Computed values

## amorphous Al2O3 with 7.2 OH per nm², Al atom (bonded to 3 Cl, and to O of the surface) of intact adsorbed AlCl3, coverage 0.90 per nm²
r2SCAN on r2SCAN+rVV10 geometries results
remark: one small patch, and a learned potential made the glass; the surface is metastable, as it has a lower form; a bond of the surface opens
ground-state q_Bader(Al): 2.41 e
q_Bader(Al) with the core hole (hole charge included): 2.66 e
increase in the adsorbate's Bader electron population with the core hole (an overestimate of the charge transfer): 0.16